Simulation summary

crystal, symmetry, case, theory, remark, result
the gas-phase dissociative ionization e⁻ + PO(OH)2 → P(OH)2⁺ + O + 2 e⁻, -, -, PBE0-D3(BJ)//ωB97X-D3(BJ), not checked against measurements, thermochemical threshold energy at 0 K 12.59 eV
gas-phase dissociative ionization e⁻ + Mo(EtCp)(CO)2(NO) → Mo(EtCp)(CO)2⁺ (rearranged) + NO + 2 e⁻, -, -, ωB97M-V//ωB97X-D3(BJ), not checked against measurements; far from the other functionals; a ground state's spin is unsure, thermochemical threshold energy at 0 K 9.65 eV
dissociation of adsorbed Al(CH₃)Cl₂ into adsorbed Al(CH₃)Cl and Cl on Ni(111), -, -, rev-vdW-DF2, -, Al-Cl distance in the transition state (breaking bond) 3.41 Å; magnitude of the transition state's imaginary frequency (rigid slab) 61 cm-1; net Bader charge on the adsorbate in the transition state 0.18 e; zero-point correction to the forward barrier -0.01 eV
vanadium disilicide (VSi₂), No. 180, "V lattice sites left vacant at random, concentration 10% on the vanadium sublattice, 3.2 per 100 sites overall", r²SCAN on PBEsol geometries, -, rough share of the projected density of states at the Fermi level (on V) 90 %; rough share of the projected density of states at the Fermi level (on Si) 10 %
gas-phase reaction Sc(OMe)3 → ScH(OMe)2 + HCHO, -, -, PBE0-D3(BJ), not checked against measurements; the saddle lies below the separated products, activation enthalpy at 298 K (one step) 192.1 kJ/mol; activation entropy at 298 K and 1 bar (one step) -12 J/(mol K)
"amorphous multicomponent oxide with In, Ga and Zn cations in a mole ratio of 5:1:6", -, "In atom (with a share of the trapped electrons; neighbours O at 2.16, 2.19 and 2.21 Å; nearest metal Zn at 2.64 Å; 3.49 Å from the defect) at interstitial H (charge -1; as a hydroxyl; nearest metals Zn at 2.4 Å, Zn at 2.5 Å, Zn at 2.5 Å, Ga at 2.7 Å and In at 2.8 Å)", DFT-r2SCAN, "not checked against measurements; a learned potential made the glass; it may ionize in a larger cell; metals trap two of the electrons, and in HSE06 such forms are almost never as stable as charge +1; includes a lasting rearrangement of the glass; without the cell's charged background, about 0.2 eV higher per unit of positive charge; with the core hole its sign may differ", initial-state In 1s binding-energy shift (relative to its element's mean in the defect-free film) 0.22 eV; initial-state In 1s binding-energy shift (relative to the same atom without the defect) 0.36 eV
ZrCl₄ on 2×1-reconstructed Si₀.₅Ge₀.₅(100) with both atoms of each dimer capped by one Cl, -, molecularly adsorbed at 0.82 per nm², HSE06-D3//r²SCAN+rVV10, not checked against measurements; one random arrangement of the alloy, adsorption energy (negative if bound) -0.47 eV
monoclinic β-Ga₂O₃ (C2/m) with 1.67% of the Ga atoms replaced by Zr (6.3×10²⁰ cm⁻³), -, "charge-neutral periodic doping, site bonded to 6 oxygen atoms, cell fixed to the undoped r2SCAN lattice, no spin-orbit interaction", TASK on r²SCAN geometries, the same calculation in HSE06 missed its lab check, Fermi level above the valence band edge 4.857 eV; rise of the absorption edge 0.806 eV; optical effective mass of the electrons 0.411 m_e; unscreened plasma energy 1.46 eV
SiBrCH₃* → CH₃* + SiBr* on Si-terminated NbSi₂(101̄2), -, -, harmonic transition-state theory on RPBE//rev-vdW-DF2, -, "log10 of the forward rate constant in s⁻¹ (200 °C) 0.7; log10 of the forward rate constant in s⁻¹ (300 °C) 2.7; log10 of the forward rate constant in s⁻¹ (400 °C) 4.2; log10 of the backward rate constant in s⁻¹ (300 °C, per site at unit coverages) -0.5"
amorphous SiO₂ with 4.1 OH per 100 Å² of surface, -, "MoCl5 adsorbed, lateral cell area: 1.45 nm²", r²SCAN+rVV10, one patch of a glass that a learned potential made; the slab has a lower form, shortest distance from the molecule's Mo to the surface's O 2.28 Å; shortest distance from the molecule's Cl to the surface's H 2.11 Å; net Bader charge of the adsorbed molecule -0.04 e
second transition state in the aqueous cleavage of the Si-O bond of Si(CH3)3-OSiH3 (a cluster model of a low-k organosilicate) by HO2⁻ (keeping its O-O bond), -, "3 further explicit waters, etchant at 1 mol/L, associative path; at this point: Si-O breaks", B3LYP-D4/C-PCM, -, Si-O distance (bond to the leaving group) 2.272 Å; magnitude of the imaginary frequency 89 cm-1
"Ru(EtCp)2 adsorbed on hydroxylated monoclinic ZrO2(-111), with 4.5 bridging OH per nm²", -, "coverage 0.75 per nm², intact", RPBE-D3//r²SCAN+rVV10, not checked against measurements, adsorption energy (negative if bound) -0.98 eV
m-hafnium dioxide, -, "nearest-neighbor Nᵢ–Si_Hf pair, charge +3, C1 symmetry, local vibrational mode: the 2nd highest of 4", HSE06 at r²SCAN's lattice, "its lab check passed, but had no case like this", harmonic wavenumber 985 cm-1
"In–O hydrolysis (cluster: In(OH)F(H₂O)-OIn(OH)₂(H₂O), model for: In₂O₃, reagent and solvent: water)", -, "+3 explicit H2O, pure H2O, hydrolysis", r²SCAN-D4/SMD//B3LYP-D4, "this method missed its lab check; includes the metal's uptake of water; the metal may hold too few waters; forms with a further bridge, which can be much lower, were left out", "Gibbs energy of the reactant complex relative to the separated reactants (25 °C) -59.0 kJ/mol; Gibbs energy of the transition state relative to the separated reactants (In-O breaks, 25 °C) -15.1 kJ/mol; Gibbs energy of the product complex relative to the separated reactants (25 °C) -25.4 kJ/mol"
interstitial H near the interface of amorphous Al2O3 on β-Ga2O3(-201), -, "0.0 Å into the β-Ga2O3 from interface 2, bonded to 1 O at charge +1, bonded to 1 Ga at charge -1", HISS, "one site in one model; one charge is only metastable; the H stays a proton, with its electrons on the stack's own atoms; the same calculation in HSE06 missed its lab check", transition level above valence band of β-Ga2O3 (+1/0) 5.86 eV
bare Cu(111), -, "reaction HfCl4 → HfCl3* + Cl* at a full inhibitor layer of butylphosphonic acid (bound by BuPO3H2 → PC4H10O3* + ½ H2; 5.4 per nm²), less one molecule per cell,, 1.48 nm² cell", r²SCAN+rVV10, "not checked against measurements; from a constrained structure, not a true saddle; the inhibitors move aside, over an unknown barrier; the reference layer relaxed to a lower form; the top may be a constrained point on the way into the layer", "transition-state energy (relative to the separated reactants) 0.30 eV; shift of the transition-state energy by the inhibitor (inhibited less uninhibited surface, each at its best site) 1.41 eV"
wurtzite Al0.75Sc0.25N with Y on 8.33% of the cation sites, -, "(0001) film at +2% biaxial strain, one quasi-random Al32Sc12Y4N48 cell", DFT-PBEsol, not checked against measurements, lattice constant a 3.356 Å; lattice constant c 4.878 Å
reaction TiH₂F₂(g) → TiH₂F(g) + F(g), -, -, r²SCAN-D4//ωB97X-D3(BJ), not checked against measurements, bond dissociation energy at 0 K 6.35 eV
gas-phase dissociation Fe(dmbd)(CO)2 → Fe(CO)2 + dmbd, -, "dmbd: 2,3-dimethylbutadiene", r²SCAN-D4//ωB97X-D3(BJ), not checked against measurements; a ground state's spin is unsure, bond dissociation energy at 0 K 2.67 eV
"aqueous cleavage of the Zn-O bond of Zn(OH)(H2O)2-OGa(OH)2(H2O) (a cluster model of an oxide of In, Ga, Zn or Sn, such as IGZO or ITO) by F⁻", -, "with 3 extra explicit water molecules and 1 M etchant, route where the new group first attaches to the metal", r²SCAN-D4/SMD//B3LYP-D4, "this method missed its lab check; includes the metal's uptake of water; the metal may hold too few waters; forms with a further bridge, which can be much lower, were left out", "Gibbs energy of the reactant complex relative to the separated reactants (25 °C) -4.2 kJ/mol; Gibbs energy of the first transition state relative to the separated reactants (Zn-F forms, 25 °C) 12.7 kJ/mol; Gibbs energy of the intermediate relative to the separated reactants (with the bond whole and a new group other than water on the metal, 25 °C) -12.8 kJ/mol; Gibbs energy of the second transition state relative to the separated reactants (Zn-O breaks, 25 °C) 15.3 kJ/mol; Gibbs energy of the product complex relative to the separated reactants (25 °C) 3.2 kJ/mol"
AlI₂ adsorbed on the Al/Sc termination of Al₃Sc(111), -, -, rev-vdW-DF2, this method missed its lab check, "formation energy (against Al(s), HI(g) and H2(g)) -3.38 eV"
interstitially incorporated Ir in amorphous HfO₂, -, "q = +3, E_F = E_g/2 above the VBM, average of the lowest-energy sites of all cells", DFT-r2SCAN, not checked against measurements; a learned potential made the glass; the glass settled further in some cells, solution energy (against bulk Ir) 3.95 eV; solution energy (against a free Ir atom) -3.16 eV
bixbyite indium sesquioxide, No. 206, "Zn_In, defect charge 0, S = 1/2, In position (6 × O, d_avg = 2.19 Å), ~C2 point symmetry", DD-PBE0 on HSE06 geometries, "a lower, rearranged state exists", net spin on all the In atoms -0.02 electrons; net spin on all the O atoms 1.02 electrons; net spin on all the Zn atoms 0.01 electrons
amorphous In-Ga-Zn oxide (In:Ga:Zn = 1:1:4), -, "O atom (bonded to 2 In and 1 Zn; to 3 In and 1 Zn without the defect; 3.18 Å from the defect) at an O vacancy holding two H (charge 0; as two H on metals; the missing O was bonded to 4 Zn; nearest metals Zn at 1.9 Å, Zn at 2.0 Å, Zn at 2.1 Å, Zn at 2.1 Å and Zn at 3.7 Å)", DFT-r2SCAN, such values missed their lab check; a learned potential made the glass; includes a lasting rearrangement of the glass, quadrupole coupling C_Q of ¹⁷O 5.26 MHz; field-gradient asymmetry η 0.36
gas-phase dissociative electron attachment e⁻ + Ta(NEtMe)2 → Ta(NEtMe) + NEtMe⁻, -, -, ωB97M-V//ωB97X-D3(BJ), not checked against measurements, thermochemical threshold energy at 0 K 3.35 eV
molybdenum (110) surface with half a monolayer of oxygen adsorbed in three-fold hollows in a (2×1) pattern, -, "reaction WF6 → WF5* + F* (dissociative adsorption), 1.12 nm² slab cell", rev-vdW-DF2//r²SCAN+rVV10, r2SCAN+rVV10 missed its lab check on barriers; a structure isn't fully relaxed, activation barrier (from the adsorbed state) 0.10 eV; transition-state energy (relative to the separated reactants) -0.31 eV; overall barrier (largest rise from any state to a later one) 0.10 eV
anion-doped polar o-HfO₂ with 6.25% of the anion sites occupied by N and 3.12% of the O sites vacant as charge compensation, -, "σ = 0, Hf₃₂O₅₈N₄ supercell", r²SCAN+rVV10, -, volume per cation site 33.13 Å³; mean polar displacement of the anions from their fluorite sites 0.233 Å
the gas-phase dissociative ionization e⁻ + AlMe(iBu) → Al(iBu) + CH3⁺ + 2 e⁻, -, -, r²SCAN-D4//ωB97X-D3(BJ), not checked against measurements, thermochemical threshold energy at 0 K 12.23 eV
"amorphous multicomponent oxide with In, Ga and Zn cations in a mole ratio of 4:2:3", -, "In atom (neighbours O at 2.11, 2.13, 2.14 and 2.22 Å; nearest metal Ga at 3.14 Å; 1.69 Å from the defect) with the most spin in its sphere at an O vacancy holding one H (charge 0; as H on metal; the missing O was bonded to 1 In, 1 Ga and 2 Zn; nearest metals In at 1.7 Å, In at 2.2 Å, In at 2.3 Å, Zn at 2.9 Å and Ga at 3.4 Å)", DFT-r2SCAN, not checked against measurements; a learned potential made the glass; this method's Ga and In couplings were 30 to 70% too small in two measured radicals; the isotropic part lacks core polarization; this form is never the stable one in HSE06, isotropic ¹¹⁵In hyperfine coupling 2253 MHz; principal ¹¹⁵In hyperfine value (smallest in size) 2171 MHz; principal ¹¹⁵In hyperfine value (middle in size) 2174 MHz; principal ¹¹⁵In hyperfine value (largest in size) 2415 MHz
gas-phase dissociative electron attachment e⁻ + TiCl4(NMe3) → TiCl3(NMe3)⁻ + Cl, -, -, r²SCAN-D4//ωB97X-D3(BJ), not checked against measurements, thermochemical threshold energy at 0 K 2.20 eV
amorphous ternary oxide containing indium and gallium in a mole ratio of 1 to 5, -, "Ga atom (neighbours O at 1.89, 1.90, 1.93 and 2.20 Å; H at 1.55 Å; nearest metal Ga at 2.69 Å; 1.55 Å from the defect) at an O vacancy holding one H (charge -1; as H on metal; the missing O was bonded to 3 Ga; nearest metals Ga at 2.1 Å, Ga at 2.2 Å, Ga at 2.3 Å, Ga at 3.1 Å and Ga at 3.7 Å)", LAK on r²SCAN geometries, "such values missed their lab check; a learned potential made the glass; metals trap two of the electrons, and in HSE06 such forms are almost never as stable as charge +1; includes a lasting rearrangement of the glass", quadrupole coupling C_Q of ⁷¹Ga -30.6 MHz; field-gradient asymmetry η 0.52
the reaction RhCl(CO)2* → Rh(CO)2* + Cl* on Rh(111) precovered with 9.9 O per nm², -, 1.01 nm² cell, optB88-vdW//rev-vdW-DF2, "this method puts whole depositions too far uphill; the layer rearranges into a higher form than its reference, and a lower one may exist; the search may have missed a lower arrangement of the layer", reaction energy (each species adsorbed separately) 0.51 eV